First-principles data

Task: estimate the r2SCAN result for In at the Σ19 symmetric tilt grain boundary of bcc Mo with boundary plane (116) and tilt axis [1-10] (preferred segregation site, areal solute density 1/0.61 nm⁻²).
Answer: distance between the indium solute and its closest molybdenum neighbor 2.76 Å, Bader partial charge of the In impurity atom 0.09 e and volume of the Voronoi polyhedron around the In solute 20.8 Å³